- surface reaction Al(CH3)3(ads) + ScBr3(ads) → Al(CH3)3Br(ads) + ScBr2(ads) on Al/Sc-terminated Al3Sc(111): harmonic transition-state theory on RPBE//rev-vdW-DF2 (remark: the saddle is only one stage's, and another may be higher; DFT didn't follow the whole path) log10 of the forward rate constant in s⁻¹ (200 °C, per site at unit coverages) 4.3, log10 of the forward rate constant in s⁻¹ (300 °C, per site at unit coverages) 6.1, log10 of the forward rate constant in s⁻¹ (400 °C, per site at unit coverages) 7.3
- bare RuAl(110), Si atom (bonded to 2 H, and to 2 Ru of the surface) of intact adsorbed SiH2, coverage 1.00 per nm²: r2SCAN on r2SCAN+rVV10 geometries (remark: at best metastable, as a reacted form is lower) Bader charge of Si (ground state) 1.54 e, Bader charge of Si (with the core hole, counting its charge) 0.45 e, adsorbate's gain of Bader electrons with the core hole (which overstates the charge transfer) 1.47
- gaseous NO⁻, triplet, anion of: nitric oxide: ωB97X-D3(BJ) Hirshfeld charge on the N atom -0.56 e, Hirshfeld charge on the O atom -0.44 e, Hirshfeld spin population on the N atom 1.33, Hirshfeld spin population on the O atom 0.67
- In-Ga-Zn oxide (amorphous, 3:1:1 metal atomic ratio), O atom (bonded to 2 In, 1 Ga and 1 Zn at 1.86 to 2.30 Å), melt-quench model no. 3, without defects: LAK on r2SCAN geometries (remark: such values missed their lab check; a learned potential made the glass) quadrupole coupling C_Q of ¹⁷O -2.34 MHz
- As• defect bonded to one each of Al, Ga and In near the Al2O3/In0.5Ga0.5As(001) (As-terminated) interface, 1.0 Å into the In0.5Ga0.5As from interface 2, the lower As-terminated (001) face of In0.5Ga0.5As against Al2O3, total charge 0, reaction: As-H → bare As + H in a nearby bond: HSE (remark: one path at one site in one model; the bonds that change differ from those named; an end point may not be fully relaxed; the path dips below its end; the products have a lower arrangement; not checked against measurements) reaction energy (final less initial state) 0.65 eV
- β-Si3N4(0001) with 6.0 NH2 and 6.0 NH per nm², etch step (*N)2(*NH)Si(OCH3) + HF(g) → (*N)2SiF(OCH3)···*NH2 (HF adding across the Si-N back bond (to *NH)), 1.50 nm² cell: HSE06-D3(BJ)//r2SCAN+rVV10 computed gap of the thin slab with its surface states (before the step) 4.23 eV, highest occupied level of the slab (before the step, relative to vacuum) -4.88 eV, lowest unoccupied level of the slab (before the step, relative to vacuum) -0.65 eV, computed gap of the thin slab with its surface states (at the transition state) 4.39 eV, computed gap of the thin slab with its surface states (with the products adsorbed) 4.23 eV
- HZO [Pc, no. 7], nitrogen–magnesium complex (NO–MgHf), alloy with ordered site occupancies, energetically preferred defect structure taken separately for each charge: HSE (remark: not checked against measurements) change in formation energy at a hydrostatic volume change of -1.5% (charge +3, Fermi level at the valence band top) 140 meV, change in formation energy at a hydrostatic volume change of +1.5% (charge +3, Fermi level at the valence band top) -161 meV, change in formation energy at -2% biaxial strain in the (001) plane (charge +3, Fermi level at the valence band top) 179 meV, change in formation energy at +2% biaxial strain in the (001) plane (charge +3, Fermi level at the valence band top) -274 meV, change in formation energy at -1% strain under uniaxial stress along [100] (charge +3, Fermi level at the valence band top) 63 meV, change in formation energy at +1% strain under uniaxial stress along [100] (charge +3, Fermi level at the valence band top) -66 meV
- Au2Nb [P6/mmm, no. 191]: PBEsol + Boltzmann transport (remark: the same calculation in r2SCAN missed its lab check; the phonons aren't converged; the lattice has imaginary phonons at 295 K in one or more functionals) electron mean free path at 295 K, as ρλ over the phonon-limited resistivity (along a) 11.7 nm, electron mean free path at 295 K, as ρλ over the phonon-limited resistivity (along c) 9.51 nm, current-weighted electron mean free path at 295 K (along a) 12.4 nm, current-weighted electron mean free path at 295 K (along c) 10.4 nm
- Ru(0001) surface with a 1/4 ML p(2×2) oxygen adlayer in hcp hollow sites, O atom (in ClMoO2; bonded to Mo, and to Ru of the surface) of the adsorbed product of the step MoO2Cl2 → MoO2Cl* + Cl*, areal coverage of 0.99 per square nanometer: PBEsol ΔSCF on r2SCAN+rVV10 geometries (remark: not checked against measurements; the product may have lower forms) core-level O 1s binding-energy shift (relative to O bonded to Mo in gaseous MoO2Cl2, after adding the adsorbate-free surface's work function) -2.82 eV
- amorphous InGaO_x (In/Ga = 1/2), O atom (bonded to 1 In and 2 Ga; 3.47 Å from the defect) at interstitial H (charge -1; as H on metal; nearest metals In at 1.8 Å, Ga at 1.9 Å, Ga at 3.2 Å, In at 3.3 Å and Ga at 3.7 Å): HSE06 on r2SCAN geometries (remark: such values missed their lab check; a learned potential made the glass; usually not the lowest form at this charge) quadrupole coupling C_Q of ¹⁷O 6.73 MHz
- rock-salt lanthanum bismuthide: GGA-PBEsol (remark: without dispersion, so weakly bound layers or chains may lie too far apart) lattice constant a 6.558 Å [expt.: a = 6.61 Å (B1 (rock salt))]
- clean (110) surface of tungsten, O atom (in C8H8O2Ru; bonded to C, and to W of the surface; one of 2 alike) of reacted tricarbonyl(1,3-cyclohexadiene)ruthenium (split into C8H8O2Ru (on W) and CO (on W)), areal coverage of 0.88 per square nanometer: RPBE ΔSCF on r2SCAN+rVV10 geometries (remark: its lab check passed, but had no case like this; other products may be lower) core-level O 1s binding energy (from the Fermi level, calibrated to one measured line) 530.75 eV
- wurtzite beryllium oxide [P63mc, no. 186], vacancy on the beryllium sublattice (VBe), energetically preferred configuration in each charge state: r²SCAN (remark: not checked against measurements) lowest principal value of the elastic dipole (positive if it expands the crystal) (charge -2, Fermi level at the valence band top) -2.2 eV, middle principal value of the elastic dipole (positive if it expands the crystal) (charge -2, Fermi level at the valence band top) 11.9 eV, highest principal value of the elastic dipole (positive if it expands the crystal) (charge -2, Fermi level at the valence band top) 11.9 eV
- wurtzite Al0.75Sc0.25N with Ca on 4.17% of the cation sites and O on 4.17% of the anion sites, fully relaxed Al34Sc12Ca2N46O2 supercell, one special quasi-random structure: r2SCAN+rVV10 volume per cation site 22.87 Å³, c/a ratio 1.543, mean internal parameter u 0.3932
- Al [Fm-3m], step along [011] on the (100) surface, unreconstructed, one layer high: RPBE on rescaled PBEsol geometries (remark: the same calculation in r2SCAN+rVV10 missed its lab check; not converged with the slab's thickness or the k-mesh) step formation energy per length (extrapolated to an isolated step from terraces 4.3 to 15.6 Å wide) 31.7 meV/Å
- S replacing W at the coincidence heterointerface of the tetragonal polymorph of WSi2, (110) face, and the Ta-terminated (0001) face of WC-prototype TaN, one solute per 0.71 nm² of interface, lattice-matched at 4:9 surface cells with a 0.2° twist, mismatch strain of 3.1% and 2.3% taken up by TaN: r²SCAN (remark: not checked against measurements; an idealized interface, with no sites tried inside the TaN; the host has moments that may be an artifact; the conductor would break within itself first) free-surface segregation energy from a substitutional site in bulk WSi2 (negative if bound) (solute on the TaN fracture surface) -8.37 eV
- gaseous HfI(NMe2)3⁺, doublet, cation of: tris(dimethylamido)iodohafnium: ωB97X-D3(BJ) lowest Hirshfeld spin population on one dimethylamido ligand 0.00, highest Hirshfeld spin population on one dimethylamido ligand 0.91
- SiClF–MoSi2(110) adsorption system (tetragonal substrate, molybdenum/silicon surface termination): RPBE//rev-vdW-DF2 (remark: the same calculation in rev-vdW-DF2 missed its lab check) formation energy (against HF(g), SiH4(g), HCl(g) and H2(g)) -2.16 eV
- a-SiO2 (4.1 OH/nm²), full inhibitor layer of pyridine (bound by pyridine → pyridine*), 1.45 nm² supercell, coverage of 2.1 molecules/nm²: optB88-vdW//r2SCAN+rVV10 (remark: r2SCAN+rVV10 missed its lab check on layers' densities and losses; one more molecule would fit; one patch of a glass that a learned potential made; the slab has a lower form; this layer may not form) mean reaction energy per molecule -1.07 eV, reaction energy of putting back the most weakly held molecule -0.92 eV
- 3C-SiC [F-43m], interstitial Ta: r²SCAN (remark: this charge state isn't settled) Bader charge of the Ta atom (defect charge +1) 1.21 e
- dissociative electron ionisation of an isolated TaOF3 molecule into TaF3⁺, atomic oxygen and 2 outgoing electrons: PBE0-D3(BJ)//ωB97X-D3(BJ) (remark: not checked against measurements) thermochemical threshold energy at 0 K 16.00 eV
- In-Ga-Zn oxide (amorphous, 2:1:2 metal atomic ratio), 12 O atoms (those within 4 Å of the defect) at an O vacancy (charge 0; the missing O was bonded to 1 In, 1 Ga and 1 Zn; nearest metals Ga at 1.6 Å, Zn at 1.6 Å, In at 2.0 Å, In at 3.5 Å and Ga at 3.6 Å): r²SCAN (remark: not checked against measurements; a learned potential made the glass) mean initial-state O 1s binding-energy shift (relative to the same atoms without the defect) 0.04 eV
- monoclinic arsenic triselenide, copper interstitial (Cu_i), Δμ_i = 0 for all elements, relative to the elemental phases: r2SCAN+rVV10 with HSE06 band edges (remark: a lower state may be missing; not checked against measurements) formation energy with Fermi level in mid gap 0.28 eV, most stable charge with Fermi level in mid gap 1 e
- monoclinic (P21/c) ZrO2 with Gd on 6.25% and Sc on 6.25% of cation sites and compensating vacancies on 3.12% of O sites, fully relaxed Zr28Gd2Sc2O62 supercell, one special quasi-random structure: r2SCAN+rVV10 mean static permittivity (at fixed strain) 19.4, lowest principal static permittivity (at fixed strain) 16.7, middle principal static permittivity (at fixed strain) 19.8, highest principal static permittivity (at fixed strain) 21.6